[r2SCAN+rVV10] Pm-3m VTc(110) on Pm-3m LaAlO3(110): shortest nearest-neighbour distance across the interface = 1.91 Å, interface dipole potential step ΔV = 1.17 eV
[r2SCAN+rVV10] PtCoO2(11−20)/NiAl(110) interface (remark: this method failed its lab check): work of separation (WoS) = 2.79 J/m^2, adhesion work (no more than twice the surface energy of the metal) = 2.79 J/m^2, angle of contact = 67 °
[r2SCAN+rVV10] Cu3Ge(001) [Pmmn]/ThOS(001) [P4/nmm] interface (remark: this method failed a lab check: work of separation): work of interfacial separation = 1.03 J/m^2
[r2SCAN+rVV10] I-42d CuBS2(103) on P-3m1 SrMg2Bi2(10-11): work of interfacial separation = 0.98 J/m^2, shortest nearest-neighbour distance across the interface = 2.49 Å, interface dipole potential step ΔV = 0.78 eV
[DFT-r2SCAN] MgRh on AlGaN2(0001): specific interfacial energy = 1.68 J/m^2
[HSE06 with spin–orbit coupling] Si0.9375Ge0.0625/Si0.59375Ge0.40625 on Si(001): electron barrier from Si0.9375Ge0.0625 into Si0.59375Ge0.40625 = 0.121 eV, hole barrier from Si0.9375Ge0.0625 into Si0.59375Ge0.40625 = -0.363 eV, calculated bandgap of Si0.9375Ge0.0625 = 1.073 eV, calculated bandgap of Si0.59375Ge0.40625 = 0.831 eV
[DFT-r2SCAN] Nb5Si3/CdTe(001) stack: specific interfacial energy = 0.88 J/m^2
[r2SCAN+rVV10 with HSE06 band edges] Cr(110) on MgAl2O4(001) (spinel structure): Schottky barrier Φn = 2.32 eV
[DFT-r2SCAN] CoSi/Si(110) stack, with interfacial Sc: specific interfacial energy = 0.88 J/m^2
[r2SCAN with HSE06 band edges] Au3Ru in contact with amorphous HfO2 (remark: a learned potential made the glass; doubtful): Schottky barrier Φp = 3.077 eV
[r2SCAN+rVV10 with HSE06 band edges] CaAgAs(10-10) [P-62m]/GdVO4(100) [I41/amd] junction (remark: 4f levels left out): hole barrier from CaAgAs into GdVO4 = 4.25 eV
[r2SCAN with hybrid band edges] amorphous Lu0.7Sn0.3O1.65 in contact with GaN (remark: a learned potential made the glass; this method failed a lab check: barrier for electrons): conduction band offset (barrier for electrons) = 0.25 eV
[r2SCAN+rVV10] Al2O3(0001) [R-3c]/Pt(111) [Fm-3m] interface, which rearranged (remark: this method missed its lab check): film material's bulk static relative permittivity normal to the interface = 11.2, bulk high-frequency dielectric constant of the film material along the film normal = 3.08
[r2SCAN+rVV10] Ti3C2Cl2/single-layer SnS contact: Wad (unrelaxed) = 0.257 J/m^2, vertical distance between the monolayer and the surface = 3.375 Å, contact work function = 4.535 eV, vacuum-level shift ΔE_vac upon sheet adsorption = 0.035 eV
[r2SCAN+rVV10 with HSE06 band edges] TiC(100)/single-layer GeS contact (remark: the sheet didn't stay whole; this method failed a lab check: a barrier's change between two contacts, against spectra): Schottky barrier Φn = 1.909 eV, Schottky barrier Φp = 0.49 eV
[r2SCAN+rVV10 with HSE06 band edges] BP(110) [F-43m]/AlInP2(112) [P-4m2] [zincblende (110)] junction: hole barrier from BP into AlInP2 = 0.42 eV, electron barrier from AlInP2 into BP = 0.19 eV
[DFT-r2SCAN] Ba3Tl in contact with amorphous ZrO2 (remark: a learned potential made the glass; this method failed a lab check: effective work function on HfO₂): gate electrode EWF = 3.526 eV
[r2SCAN+rVV10 with HSE06 band edges] film of Ta2Se(001) [P4/nmm] on BaSnO3(100) [Pm-3m] (remark: this method failed a lab check: a barrier's change between two metals on one substrate): Schottky barrier Φn = 0.53 eV, Schottky barrier Φp = 2.05 eV
[r2SCAN with HSE06 band edges] largely disordered Hf3Ba in contact with amorphous Al2O3 (remark: a learned potential made the glass; doubtful): Schottky barrier Φp = 5.241 eV
[r2SCAN with HSE06 band edges] Ti5Si3 on SiGe(001): Schottky barrier Φn = 0.58 eV, Schottky barrier Φp = 0.45 eV
[r2SCAN+rVV10 with HSE06 band edges] Au(111) on ZrO2(−111) (baddeleyite structure): Schottky barrier Φn = 1.96 eV [experiment: Au on ZrO2: Schottky barrier for electrons 3.5 eV (ALD film on (100) Si, internal photoemission)]
[r2SCAN+rVV10] Fm-3m Pt(111) on R-3m Bi2Se3(0001) (remark: this method failed a lab check: work of separation): work of interfacial separation = 1.15 J/m^2
[r2SCAN+rVV10] SrS(100) [Fm-3m]/AlAs(100) [F-43m] interface: work of interfacial separation = 0.63 J/m^2, shortest nearest-neighbour distance across the interface = 2.33 Å, interface dipole potential step ΔV = -2.32 eV
[r2SCAN+rVV10] SrMg(100) [Pm-3m]/CrN(100) [Fm-3m] interface (remark: this method failed a lab check: work of separation): work of interfacial separation = 1.79 J/m^2